DFT results

rhombohedral ordered Ge0.5Si0.5C (space group #160), -1% biaxial strain in the (11-20) plane | DFT (PBEsol) | calculated smallest direct gap: 2.590 eV
Cs3Cl2Br (space group Immm) | hybrid DFT (HSE06) | calculated smallest direct gap: 5.806 eV
trigonal ordered Sn0.5Ge0.5TiO4 (space group #143) | GW (G0W0@PBE) | calculated smallest direct gap: 6.011 eV
tetragonal ordered W0.75Mo0.25Se3 (space group #75), at 2 GPa | PBE0@PBE | calculated smallest direct gap: 1.453 eV
ZnSiN2 (space group P3m1), -0.5% uniaxial strain along [0001] | DFT (PBEsol) | calculated smallest direct gap: 0.729 eV
Ga4Cl7 (space group R-3m) | HSE06@PBE | calculated smallest direct gap: 4.090 eV
Y2Ga3N5 (space group Immm) | DFT (LDA) | calculated smallest direct gap: 0.267 eV
trigonal TiSnS4 (space group #164) | r2SCAN+rVV10 | calculated smallest direct gap: 0.833 eV
monoclinic ordered CuIn0.5Al0.5O2 (space group #10), -2.4% biaxial strain in the (001) plane, other dimensions held | hybrid DFT (HSE06) | calculated smallest direct gap: 2.642 eV
Zr3Si3N8 (space group R3), -3% biaxial strain in the (0001) plane | DFT (PBEsol) | calculated smallest direct gap: 2.559 eV
Cd4SSe2Te (space group P3m1), -2% biaxial strain in the (0001) plane | hybrid DFT (HSE06) | calculated smallest direct gap: 0.508 eV
cubic WO3 (space group #221), -1% biaxial strain in the (001) plane | PBE0@PBE | calculated smallest direct gap: 3.823 eV; vs experiment: unstrained WO3 (P21/c): smallest direct gap = 3.5 eV (direct optical gap, photoelectrochemical)
trigonal Y3GaN4 (space group #156) | DFT (LDA) | calculated smallest direct gap: 1.231 eV
rhombohedral ordered Na0.6K0.4F (space group #166) | MS2 | calculated smallest direct gap: 6.535 eV
monoclinic CaLa2SnO6 (space group #14) | DFT (PBE) | calculated smallest direct gap: 3.896 eV
hexagonal K3Sb, -1% biaxial strain in the (0001) plane | HSE06@PBE | calculated smallest direct gap: 1.044 eV; vs experiment: unstrained K3Sb (α, P63/mmc): band gap = 1.1 eV